Simulation summary

Calculations on the RhCoP (100) surface (#129) (3.5 Å thick film) with r2SCAN+SOC (remark: doubtful) yield a work function φ of 4.76 eV.

With optPBE-vdW, we obtain for the BaPdAg2In4 (10-10) surface (#166) (4.0 Å thick film) an electronic density of states near the Fermi level (within about 0.2 eV) of 0.728 states/eV per atom.

Calculations on the CuIrS2 (010) surface (#11) (12.5 Å thick film) with r²SCAN yield an electron affinity (EA) of 4.91 eV.

Calculations on a neutral S-on-As antisite defect in Mo2AsS2 (#2) (30-atom supercell, elemental reference states) with GGA-PBEsol yield a defect formation energy of -0.55 eV.

Calculations on the ordered Hf0.8Zr0.2Co (110) surface (#123) (8.8 Å thick film) with HISS yield an electronic density of states near the Fermi level (within about 0.2 eV) of 0.405 states/eV per atom, an electron spin polarization in an energy window around EF of 22.68 % and a largest on-site spin moment of 1.766 μ_B.

Calculations on V7Ir (Im-3m) with GGA-PBEsol yield an electronic density of states near the Fermi level (within about 0.4 eV) of 1.156 states/eV per atom.

With GGA-PBEsol, we obtain for HfCoAl (#189) (remark: without LO-TO splitting) a highest phonon wavenumber at q = 0 (without LO–TO splitting) of 353 cm-1.

Calculations on Ag at the Ni position (site 2 of 2) in Ni6ZnSn (#187) (1/18 substitution) with v2-sregTM (remark: doubtful) yield an electron spin polarization in an energy window around EF of -22.58 % and a net spin magnetization integrated over the cell of 2.732 μ_B.